Simulation summary

formula, symmetry, case, functional, atomic volume [Å^3/atom]
Al2NP, R3m, -3.6% biaxial strain in the (0001) plane, r2SCAN+rVV10, 14.1